Relaxed structures from a DFT study of an O vacancy near the interface of amorphous La2O3 on amorphous HfO2

They can include metastable forms and reference structures, such as a clean host or a free molecule. Learned potentials proposed many of the starting structures, and made any amorphous part.

A periodic cell (Hf80La72O267), relaxed in HSE06:
419
Lattice="11 11 0 -11 11 0 0 0 24.8596" pbc="T T T"
La -9.023 9.169 0.111
La 1.979 9.179 0.113
La 1.191 4.684 0.296
O 4.43 6.159 0.305
La 1.195 15.679 0.299
O 4.434 17.159 0.299
Hf -1.324 7.129 0.351
O -2.716 13.174 0.369
O 8.291 13.185 0.364
Hf -1.329 18.12 0.356
O 0.584 7.4 0.874
La -3.416 10.541 0.894
La 7.593 10.534 0.91
O -10.261 10.847 0.877
O 0.734 10.851 0.882
O 0.581 18.392 0.876
La -6.605 12.936 1.099
La 4.402 12.937 1.104
O -2.154 8.523 1.446
O 0.325 3.019 1.494
La -3.389 4.362 1.46
O 0.324 14.016 1.498
La -3.398 15.354 1.475
O -2.154 19.514 1.455
O -5.091 8.592 1.565
O 5.908 8.588 1.575
O -1.473 5.623 1.702
O -1.481 16.616 1.71
O -8.102 8.558 2.061
O 2.895 8.575 2.065
O -4.965 11.599 2.27
O 6.04 11.598 2.278
O -7.194 14.764 2.389
O 3.808 14.766 2.387
La 4.042 5.961 2.843
La 4.037 16.967 2.83
O -4.605 5.723 3.043
La -10.207 11.784 2.976
La 0.799 11.786 2.982
O -7.72 11.819 3.135
O 3.287 11.827 3.145
O -4.609 16.714 3.053
La -6.425 9.773 3.219
La 4.576 9.772 3.229
La 0.822 7.956 3.338
La 0.816 18.951 3.333
La -3.284 7.714 3.418
O 9.53 11.193 3.44
La -3.29 18.701 3.426
O -2.834 3.492 3.534
O -1.457 11.196 3.458
O -2.832 14.484 3.546
La -0.35 4.262 3.676
O 1.599 5.857 3.712
La -0.356 15.259 3.676
O 1.6 16.854 3.702
La -3.401 12.25 4.004
La 7.602 12.26 4.006
O 1.026 2.582 4.523
O -1.247 7.862 4.46
O -4.403 9.378 4.5
O 6.596 9.37 4.511
O -9.883 10.003 4.461
O 1.125 10.007 4.473
O 1.029 13.586 4.528
La -7.493 13.743 4.541
La 3.507 13.754 4.544
O -1.25 18.853 4.462
O 4.288 4.943 5.029
O -7.128 8.238 5.017
O 3.875 8.219 5.016
O 4.29 15.958 5.015
La -4.396 4.548 5.211
La -4.4 15.529 5.25
O -5.189 13.278 5.265
O 5.816 13.299 5.279
La -1.101 10.077 5.68
La 9.897 10.07 5.676
O -0.914 4.374 5.849
O -3.663 6.662 5.801
O -3.663 17.654 5.813
O -0.906 15.375 5.854
La -8.327 10.433 6.216
La 2.669 10.445 6.229
O -2.557 11.861 6.177
O 8.454 11.864 6.173
La 2.629 6.389 6.341
La 2.635 17.394 6.338
O 0.696 7.615 6.525
La 5.697 8.247 6.535
La -5.301 8.254 6.53
O 0.701 18.62 6.52
La -1.38 6.556 6.612
La -1.376 17.557 6.616
O -8.129 12.926 6.732
O 2.87 12.936 6.74
La 0.556 2.625 6.894
La 0.554 13.644 6.899
O -5.919 10.467 7.12
O 5.079 10.464 7.126
O -10.398 10.847 7.149
O 0.598 10.85 7.166
La -4.431 12.241 7.403
La 6.579 12.231 7.405
O 1.708 4.526 7.644
O 1.713 15.54 7.646
O -1.856 19.809 7.649
O -1.855 8.813 7.652
O -7.934 8.708 7.839
O 3.051 8.717 7.839
O 4.314 5.841 7.907
O 4.328 16.837 7.897
O -4.539 14.526 7.989
O 6.47 14.484 8.073
La -7.084 14.505 8.281
La 3.931 14.506 8.283
La 0.65 8.841 8.532
La 0.663 19.851 8.529
O -1.375 5.96 8.899
O -1.373 16.94 8.901
O -5.079 8.165 9.081
O 5.923 8.164 9.09
O 0.519 2.355 9.3
O 0.489 13.382 9.309
La -6.641 9.983 9.364
La 4.348 9.967 9.365
O -3.558 11.272 9.508
O 7.447 11.277 9.507
La -3.254 4.807 9.597
O -6.532 12.373 9.575
O 4.436 12.358 9.584
La -3.283 15.816 9.574
La -2.941 8.991 9.659
La 8.065 9 9.663
La 0.564 4.903 9.896
La 0.579 15.936 9.889
La 3.955 6.641 9.978
O 1.692 7.095 10.015
O -8.897 10.326 10.014
O 2.09 10.324 10.02
La 3.96 17.662 9.959
O 1.69 18.096 10.002
La -1.292 12.015 10.194
La 9.73 12.022 10.204
O -0.744 20.666 10.338
O 2.884 4.061 10.368
O -0.757 9.642 10.37
O 2.889 15.058 10.359
O -1.769 3.436 10.576
O -1.905 14.36 10.558
La -8.845 12.436 10.704
La 2.129 12.443 10.685
O -5.114 15.11 11.128
O 5.901 15.088 11.144
La -4.87 12.813 11.293
La 6.086 12.799 11.281
O -7.068 8.597 11.547
O 3.921 8.593 11.56
O -3.156 16.949 11.748
O -3.157 5.95 11.757
La 1.315 8.85 11.756
La 1.294 19.872 11.77
O -2.652 12.191 12.133
O 8.33 12.236 12.099
O 0.113 1.384 12.204
O 0.083 12.366 12.205
O 4.42 5.915 12.331
O -3.352 9.546 12.322
O 7.703 9.565 12.323
O 4.427 16.912 12.312
O 0.917 4.676 12.409
O -0.224 7.143 12.379
O -7.132 12.702 12.371
O 3.813 12.685 12.379
O 0.909 15.67 12.397
O -0.23 18.132 12.363
La 3.13 14.965 12.738
La 3.139 3.957 12.754
Hf -4.638 5.153 12.829
Hf -4.639 16.163 12.821
La -1.378 3.249 12.885
La -1.4 14.251 12.868
La -2.343 7.684 13.104
La -2.339 18.68 13.119
O 2.012 10.712 13.228
O -8.926 10.765 13.177
Hf -6.768 7.715 13.304
Hf 4.235 7.718 13.325
O -3.805 14.328 13.351
O 7.206 14.33 13.371
O 2.231 18.471 13.534
O 2.232 7.478 13.555
Hf -2.97 10.983 13.619
Hf 8.012 11.037 13.593
O -4.976 11.784 13.589
O 6.002 11.787 13.573
O -4.777 7.198 13.676
O 6.229 7.204 13.679
Hf 0.731 6.178 13.804
Hf 0.719 17.184 13.8
Hf -7.108 11.392 13.984
Hf 3.833 11.384 13.995
Hf 0.457 0.59 14.106
O -1.15 9.895 14.12
Hf 0.386 11.586 14.114
O -6.6 9.447 14.408
O 4.396 9.457 14.421
O 9.563 12.419 14.494
O -1.431 12.529 14.543
O -5.792 15.383 14.476
O 5.191 15.37 14.468
O 1.308 2.307 14.624
O 1.335 13.266 14.617
O -0.421 4.582 14.725
O -0.418 15.569 14.714
O -3.112 5.851 14.85
O -3.106 16.843 14.848
O 2.377 5.03 14.878
O 2.371 16.029 14.867
O -0.692 7.256 15.037
Hf -4.718 13.477 14.956
Hf 6.267 13.471 14.954
O -0.697 18.248 15.032
O -6.807 12.996 15.078
O 4.195 12.972 15.096
O -3.355 8.967 15.442
O -6.561 7.061 15.465
O 4.449 7.065 15.475
O 7.661 8.943 15.475
Hf -4.467 7.129 15.743
O -3.521 11.775 15.665
O 7.458 11.756 15.656
Hf 6.549 7.116 15.753
O -8.297 10.882 15.893
O 2.715 10.872 15.917
Hf 1.12 14.703 15.946
O -2.945 3.267 16.048
Hf 1.111 3.726 15.984
Hf 4.11 4.893 16.114
Hf -1.596 5.51 16.142
Hf -1.285 8.962 16.067
O -2.947 14.32 16.067
Hf 4.103 15.903 16.11
Hf -1.282 19.914 16.105
O -0.038 21.923 16.121
O -0.027 11.012 16.183
Hf -1.612 16.436 16.156
Hf -7.066 9.106 16.395
Hf 3.944 9.105 16.417
O -5.892 11.014 16.477
O 5.114 11 16.518
Hf 9.254 12.425 16.624
Hf -1.729 12.45 16.667
O 2.9 3.426 16.864
O 0.403 5.657 16.898
O -5.553 14.025 16.869
O 5.454 14.027 16.875
O 2.901 14.432 16.856
O 0.392 16.655 16.895
Hf 6.831 10.241 17.042
Hf -4.18 10.257 17.028
O -2.29 7.231 17.069
O -2.296 18.175 17.076
O -0.317 2.847 17.152
O -5.081 5.581 17.189
O 2.221 8.375 17.194
O 5.746 8.442 17.221
O -5.261 8.456 17.2
Hf -7.242 12.523 17.164
Hf 3.769 12.526 17.175
O -0.314 13.899 17.156
O -5.078 16.572 17.202
O 2.214 19.376 17.168
O -2.184 10.442 17.432
O 8.83 10.453 17.444
Hf -9.563 10.334 17.547
O 3.344 6.036 17.638
Hf 1.444 10.351 17.56
O 3.338 17.042 17.638
O -0.157 8.958 17.745
O -0.156 19.938 17.778
Hf 7.127 14.648 17.852
Hf -3.898 14.659 17.869
O -2.252 4.903 18.014
O -9.162 12.361 18.039
O 1.851 12.377 18.048
O -2.249 15.873 18.053
O -3.101 12.821 18.207
O 7.936 12.819 18.204
Hf 1.438 6.599 18.311
O -7.521 10.306 18.254
O 3.475 10.306 18.278
Hf 1.423 17.588 18.308
O 1.42 4.499 19.006
Hf -6.165 6.244 18.964
Hf 4.836 6.248 18.97
O -4.759 10.299 18.979
O 6.247 10.299 18.993
O 1.423 15.51 19.013
O -0.887 12.049 19.115
O -6.386 12.679 19.138
O 4.62 12.679 19.146
O -0.872 1.032 19.204
Hf 0.565 2.616 19.171
Hf -2.113 6.524 19.189
O 8.475 8.498 19.24
Hf 0.573 13.63 19.164
Hf -2.116 17.513 19.194
O -2.52 8.504 19.253
Hf -1.148 10.011 19.334
Hf 9.856 9.999 19.355
O -4.152 6.518 19.619
O -0.143 6.95 19.648
O -10.058 10.285 19.574
O 0.925 10.307 19.58
O -4.153 17.513 19.631
O -0.148 17.94 19.661
O 4.454 4.552 19.838
O 4.452 15.555 19.84
Hf -6.535 10.782 19.934
Hf 4.47 10.783 19.947
O -3.973 14.416 19.87
O 7.029 14.409 19.853
O 2.715 6.635 20.086
O -6.216 7.924 20.091
O 4.787 7.924 20.103
O 2.713 17.635 20.092
Hf -4.32 8.62 20.158
Hf 6.687 8.62 20.167
O -1.067 3.306 20.308
O -1.056 14.288 20.318
Hf 8.445 12.846 20.361
Hf -2.56 12.854 20.355
O 1.717 2.609 20.841
Hf 2.433 4.669 20.822
O 8.466 10.731 20.808
O -2.51 10.756 20.797
O 1.721 13.611 20.841
Hf -5.74 13.835 20.792
Hf 5.266 13.839 20.789
Hf 2.434 15.672 20.829
O -7.837 9.639 21.16
O 3.156 9.639 21.158
O -1.933 5.864 21.29
O -0.654 9.111 21.255
O -1.933 16.852 21.301
O -0.651 20.111 21.264
O 5.732 9.948 21.413
O -5.262 9.957 21.399
O 0.648 5.205 21.509
Hf -9.764 9.937 21.483
Hf 1.231 9.938 21.484
O 0.648 16.199 21.517
O -6.877 12.051 21.648
O -4.29 12.681 21.643
O 6.711 12.683 21.645
O 4.125 12.05 21.658
Hf -7.388 7.637 21.85
O -3.438 7.943 21.81
O 7.569 7.936 21.816
Hf -0.179 7.017 21.94
Hf 3.615 7.642 21.856
Hf -0.178 18.011 21.944
O -7.27 14.496 22.027
O 3.735 14.495 22.029
Hf -0.888 4.033 22.267
Hf -0.89 15.03 22.276
O -4.882 15.233 22.315
O 6.122 15.237 22.309
O -1.904 2.188 22.41
O 1.542 8.115 22.436
O -1.911 13.191 22.415
O 1.544 19.114 22.435
Hf -3.64 5.942 22.509
Hf -2.421 9.56 22.54
Hf -3.641 16.937 22.515
O 3 5.835 22.584
Hf 8.576 9.555 22.554
O 2.998 16.834 22.59
O -5.616 6.68 22.697
O 5.384 6.68 22.706
O -9.902 11.437 22.689
O 1.101 11.435 22.694
Hf -8.515 13.01 22.818
Hf 2.489 13.009 22.82
Hf -6 10.71 23.119
Hf 5.004 10.711 23.13
O 0.643 3.12 23.368
O -2.599 4.39 23.415
O -1.291 8.073 23.373
O 0.644 14.115 23.373
O -2.602 15.387 23.426
O -1.288 19.068 23.381
Hf -3.738 13.565 23.498
Hf 7.265 13.566 23.496
Hf 4.511 4.764 23.624
Hf 4.514 15.763 23.62
O -0.384 5.743 23.665
O -6.887 8.819 23.652
O 4.113 8.819 23.657
O -0.383 16.736 23.671
O -4.303 9.436 23.83
O 6.701 9.433 23.841
O -1.918 10.729 23.975
O 9.082 10.728 23.986
O -7.621 11.585 24.123
O 3.382 11.584 24.132
O -4.937 11.978 24.202
O 6.071 11.979 24.209
O 3.075 3.391 24.379
O 3.079 14.389 24.38
O -3.577 6.619 24.453
O -3.578 17.618 24.46
La -0.517 1.427 24.577
Hf -5.311 7.743 24.65
La -0.52 12.427 24.581
Hf 5.689 7.74 24.658
O -5.136 14.625 24.779
O 5.869 14.626 24.774

A periodic cell (Hf80La72O267, charge -1, net moment 1 μB), relaxed in HSE06:
419
Lattice="11 11 0 -11 11 0 0 0 24.8596" pbc="T T T"
La -9.032 9.175 0.095
La 1.978 9.176 0.113
La 1.191 4.682 0.299
O 4.438 6.159 0.305
La 1.187 15.688 0.287
O 4.429 17.16 0.303
Hf -1.334 18.122 0.342
Hf -1.33 7.127 0.355
O -2.715 13.181 0.366
O 8.288 13.184 0.371
O 0.577 7.403 0.881
La -3.419 10.537 0.895
La 7.59 10.535 0.902
O -10.269 10.848 0.875
O 0.733 10.852 0.878
O 0.579 18.389 0.865
La -6.605 12.937 1.096
La 4.4 12.934 1.1
O -2.153 19.514 1.45
O 0.324 3.017 1.499
La -3.397 4.357 1.476
O -2.163 8.521 1.45
O 0.324 14.021 1.494
La -3.398 15.353 1.475
O -5.098 8.589 1.566
O 5.91 8.585 1.571
O -1.485 5.624 1.711
O -1.482 16.617 1.7
O -8.113 8.576 2.051
O 2.894 8.568 2.066
O -4.967 11.597 2.269
O 6.037 11.593 2.275
O -7.187 14.763 2.391
O 3.818 14.76 2.394
La 4.045 5.961 2.842
La 4.044 16.957 2.838
La -10.206 11.78 2.977
La 0.795 11.783 2.979
O -4.608 5.718 3.054
O -7.72 11.822 3.137
O 3.283 11.818 3.141
O -4.607 16.714 3.054
La -6.429 9.771 3.217
La 4.577 9.768 3.225
La 0.823 7.947 3.342
La 0.814 18.951 3.319
La -3.288 7.705 3.424
O 9.536 11.189 3.448
La -3.286 18.699 3.422
O -2.834 3.486 3.549
O -1.46 11.196 3.456
O -2.83 14.483 3.546
La -0.354 4.252 3.687
O 1.597 5.845 3.698
La -0.353 15.258 3.675
O 1.6 16.855 3.697
La -3.404 12.249 4.005
La 7.6 12.252 4.006
O 1.024 2.573 4.531
O -1.248 7.859 4.463
O -4.405 9.375 4.499
O 6.599 9.367 4.505
O -9.879 9.996 4.46
O 1.121 10.003 4.471
O 1.028 13.581 4.526
La -7.495 13.745 4.544
La 3.509 13.743 4.545
O -1.246 18.85 4.46
O 4.289 4.946 5.029
O -7.128 8.229 5.014
O 3.878 8.219 5.015
O 4.288 15.944 5.025
La -4.401 4.533 5.255
O -5.19 13.278 5.263
O 5.81 13.28 5.268
La -4.402 15.528 5.255
La -1.102 10.074 5.682
La 9.9 10.066 5.68
O -3.664 6.659 5.809
O -3.662 17.653 5.811
O -0.91 4.367 5.861
O -0.898 15.377 5.852
La -8.328 10.432 6.22
La 2.669 10.441 6.227
O -2.559 11.858 6.175
O 8.441 11.851 6.173
La 2.631 17.393 6.338
La 2.639 6.384 6.356
O 0.701 7.606 6.524
La -5.304 8.253 6.536
La 5.703 8.25 6.535
O 0.699 18.618 6.532
La -1.376 6.552 6.616
La -1.375 17.557 6.621
O -8.127 12.919 6.733
O 2.872 12.935 6.744
La 0.564 2.614 6.912
La 0.558 13.645 6.903
O -5.922 10.469 7.118
O 5.081 10.463 7.122
O -10.399 10.851 7.148
O 0.599 10.846 7.165
La -4.431 12.239 7.409
La 6.574 12.235 7.409
O 1.715 4.517 7.648
O 1.721 15.535 7.645
O -1.861 19.806 7.649
O -1.848 8.809 7.653
O -7.934 8.715 7.843
O 3.05 8.721 7.832
O 4.317 5.834 7.917
O 4.326 16.846 7.894
O -4.539 14.523 7.984
O 6.479 14.522 7.987
La -7.088 14.492 8.302
La 3.93 14.512 8.288
La 0.652 8.836 8.535
La 0.668 19.85 8.545
O -1.367 5.96 8.902
O -1.372 16.931 8.9
O -5.08 8.176 9.074
O 5.926 8.168 9.085
O 0.541 2.35 9.325
O 0.492 13.38 9.31
La -6.642 9.993 9.37
La 4.347 9.965 9.366
O -3.545 11.263 9.501
O 7.449 11.282 9.507
La -3.248 4.798 9.581
O -6.52 12.373 9.579
O 4.451 12.359 9.581
La -3.288 15.814 9.579
La -2.939 8.983 9.667
La 8.063 9.007 9.665
La 0.572 4.899 9.91
La 0.579 15.941 9.901
La 3.962 6.625 9.996
O 1.699 7.093 10.013
O -8.899 10.327 10.027
O 2.093 10.323 10.021
La 3.956 17.673 9.957
O 1.688 18.093 9.995
La -1.286 12.008 10.194
La 9.734 12.014 10.232
O -0.743 20.65 10.345
O 2.897 4.091 10.377
O -0.752 9.635 10.368
O 2.883 15.055 10.361
O -1.776 3.425 10.564
O -1.917 14.347 10.559
La 2.135 12.443 10.691
La -8.849 12.419 10.766
O -5.104 15.119 11.135
O 5.914 15.079 11.114
La -4.856 12.825 11.302
La 6.107 12.783 11.309
O -7.062 8.598 11.548
O 3.926 8.586 11.561
O -3.17 5.965 11.729
O -3.156 16.952 11.742
La 1.322 8.843 11.763
La 1.29 19.886 11.807
O -2.643 12.178 12.133
O 8.334 12.227 12.116
O 0.108 1.356 12.217
O 0.09 12.359 12.205
O 4.429 5.912 12.346
O -3.342 9.534 12.319
O 7.723 9.576 12.325
O 4.431 16.905 12.293
O -0.225 18.124 12.349
O 0.918 4.667 12.413
O -0.216 7.133 12.377
O -7.091 12.728 12.375
O 3.812 12.691 12.386
O 0.898 15.663 12.4
La 3.12 14.969 12.746
La 3.149 3.961 12.769
Hf -4.639 5.151 12.805
Hf -4.627 16.168 12.844
La -1.369 3.237 12.887
La -1.397 14.238 12.872
La -2.336 7.67 13.105
O -8.893 10.826 13.128
La -2.341 18.681 13.095
O 2.019 10.71 13.229
Hf -6.764 7.705 13.301
Hf 4.243 7.718 13.334
O -3.807 14.314 13.347
O 7.199 14.333 13.354
O 2.238 18.439 13.518
O 2.235 7.471 13.555
Hf -2.964 10.97 13.619
Hf 8.027 11.021 13.641
O -4.966 11.77 13.59
O 5.997 11.789 13.589
O -4.778 7.188 13.67
O 6.235 7.215 13.674
Hf 0.733 6.172 13.814
Hf 0.7 17.187 13.804
Hf -7.097 11.39 13.98
Hf 3.841 11.39 14.005
Hf 0.461 0.554 14.14
O -1.145 9.882 14.126
Hf 0.395 11.58 14.12
O -6.608 9.436 14.401
O 4.386 9.457 14.423
O -1.434 1.457 14.471
O -1.431 12.514 14.54
O -5.798 15.37 14.478
O 5.193 15.383 14.461
O 1.329 2.301 14.626
O 1.329 13.266 14.62
O -0.414 4.571 14.73
O -0.422 15.552 14.712
O -3.099 5.861 14.84
O -3.146 16.795 14.811
O 2.377 5.035 14.886
O 2.369 16.022 14.872
O -0.689 7.246 15.034
Hf -4.716 13.468 14.958
Hf 6.267 13.488 14.952
O -0.773 18.192 15.004
O -6.803 12.987 15.084
O 4.195 12.987 15.099
O -3.354 8.955 15.444
O 7.619 8.974 15.428
O -6.564 7.056 15.463
O 4.461 7.066 15.479
Hf -4.467 7.117 15.74
O -3.52 11.76 15.666
O 7.439 11.8 15.672
Hf 6.582 7.131 15.758
O -8.31 10.868 15.867
O 2.716 10.882 15.92
O -2.944 3.324 16.038
Hf 1.118 3.705 15.982
Hf 1.111 14.706 15.952
Hf -1.245 19.998 16.004
Hf 4.116 4.907 16.118
Hf -1.607 5.467 16.149
Hf -1.285 8.937 16.069
O -2.949 14.296 16.061
Hf 4.103 15.889 16.111
Hf -1.63 16.458 16.121
O -0.037 0.133 16.206
O -0.024 11.009 16.187
Hf -7.07 9.097 16.392
Hf 3.953 9.1 16.419
O -5.896 11 16.464
O 5.115 10.993 16.513
Hf 9.269 12.417 16.587
Hf -1.728 12.438 16.66
O 2.914 3.435 16.868
O 0.395 5.664 16.902
O -5.542 14.01 16.873
O 5.456 14.031 16.879
O 2.895 14.421 16.859
O 0.386 16.661 16.885
Hf -4.181 10.247 17.023
Hf 6.843 10.237 17.027
O -2.394 18.16 17.037
O -2.288 7.21 17.069
O -0.323 2.883 17.172
O -5.079 5.583 17.188
O -5.263 8.448 17.197
O 2.221 8.378 17.183
O 5.749 8.437 17.235
Hf -7.237 12.525 17.166
Hf 3.77 12.522 17.175
O -0.306 13.875 17.163
O -5.079 16.563 17.214
O 2.236 19.356 17.213
O -2.183 10.436 17.434
Hf -9.57 10.342 17.513
O 8.823 10.488 17.454
O 3.344 6.047 17.645
Hf 1.446 10.344 17.558
O 3.342 17.021 17.639
O -0.158 8.948 17.746
O -0.167 19.986 17.715
Hf 7.137 14.64 17.859
Hf -3.888 14.656 17.864
O -2.253 4.898 18.037
O -9.154 12.378 18.043
O -2.238 15.868 18.033
O 1.857 12.366 18.064
O -7.52 10.331 18.238
O -3.087 12.818 18.212
O 7.984 12.848 18.218
Hf 1.432 6.596 18.309
O 3.479 10.3 18.278
Hf 1.428 17.591 18.295
O 1.423 4.514 19.015
Hf -6.161 6.242 18.96
Hf 4.844 6.252 18.969
O -4.764 10.297 18.974
O 6.243 10.307 18.984
O 1.423 15.503 19.009
O -0.881 12.038 19.143
O -6.38 12.682 19.139
O 4.622 12.681 19.147
Hf 0.558 2.62 19.167
Hf -2.112 6.525 19.19
O -2.526 8.504 19.249
O 8.471 8.503 19.216
Hf 0.574 13.624 19.163
Hf -2.126 17.522 19.154
O -0.847 1.031 19.284
Hf -1.147 10.004 19.334
Hf 9.859 9.998 19.323
O -10.049 10.258 19.548
O -4.152 6.518 19.628
O 0.929 10.288 19.578
O -4.147 17.514 19.643
O -0.156 17.957 19.63
O -0.144 6.955 19.659
O 4.453 4.56 19.845
O 4.452 15.558 19.846
Hf -6.54 10.785 19.927
Hf 4.471 10.784 19.942
O -3.972 14.415 19.867
O 7.023 14.411 19.865
O 2.715 6.645 20.098
O -6.218 7.925 20.086
O 4.795 7.93 20.102
O 2.711 17.635 20.09
Hf -4.322 8.623 20.159
Hf 6.693 8.635 20.158
O -1.072 3.324 20.317
O -1.059 14.288 20.314
Hf 8.452 12.847 20.364
Hf -2.559 12.85 20.353
O 1.716 2.62 20.845
Hf 2.433 4.676 20.825
O -2.521 10.747 20.796
O 8.447 10.717 20.794
O 1.719 13.613 20.846
Hf -5.74 13.839 20.789
Hf 5.266 13.84 20.791
Hf 2.433 15.673 20.824
O -7.838 9.642 21.154
O 3.157 9.642 21.163
O -0.656 20.115 21.25
O -1.933 5.871 21.3
O -0.657 9.115 21.262
O -1.932 16.86 21.284
O -5.268 9.959 21.397
O 5.73 9.954 21.41
O 0.649 5.21 21.521
Hf -9.769 9.941 21.461
Hf 1.231 9.939 21.485
O 0.644 16.209 21.504
O -6.88 12.054 21.646
O -4.291 12.684 21.644
O 4.122 12.053 21.659
O 6.71 12.684 21.655
Hf -7.395 7.639 21.841
Hf 3.615 7.643 21.85
O -3.441 7.947 21.814
O 7.571 7.946 21.811
Hf -0.18 7.019 21.944
Hf -0.188 18.019 21.923
O -7.268 14.498 22.03
O 3.733 14.499 22.03
Hf -0.891 4.036 22.269
Hf -0.892 15.036 22.264
O -4.884 15.236 22.312
O 6.118 15.239 22.316
O -1.902 2.189 22.421
O 1.54 8.121 22.442
O -1.909 13.191 22.415
O 1.539 19.118 22.417
Hf -3.644 5.944 22.509
Hf -2.423 9.561 22.541
Hf 8.579 9.563 22.54
Hf -3.642 16.942 22.494
O 3 5.839 22.593
O 2.993 16.836 22.592
O -5.622 6.682 22.697
O 5.385 6.683 22.7
O -9.902 11.437 22.68
O 1.097 11.439 22.692
Hf -8.519 13.013 22.812
Hf 2.487 13.012 22.817
Hf -6.004 10.713 23.116
Hf 5.002 10.713 23.127
O 0.642 3.121 23.373
O -2.603 4.392 23.416
O -1.294 8.075 23.38
O 0.641 14.123 23.369
O -2.605 15.392 23.409
O -1.278 19.079 23.373
Hf -3.738 13.569 23.493
Hf 7.263 13.569 23.499
Hf 4.511 4.766 23.621
O -6.893 8.821 23.648
Hf 4.51 15.766 23.621
O -0.386 5.744 23.675
O 4.113 8.821 23.659
O -0.389 16.741 23.659
O -4.309 9.438 23.832
O 6.697 9.437 23.837
O -1.922 10.732 23.978
O 9.077 10.734 23.98
O -7.624 11.587 24.122
O 3.378 11.585 24.131
O -4.939 11.981 24.2
O 6.065 11.981 24.212
O 3.075 3.394 24.381
O 3.075 14.392 24.382
O -3.571 17.623 24.444
O -3.584 6.622 24.453
La -0.521 1.43 24.575
Hf -5.319 7.744 24.648
Hf 5.692 7.741 24.65
La -0.521 12.431 24.576
O -5.134 14.627 24.778
O 5.865 14.628 24.78
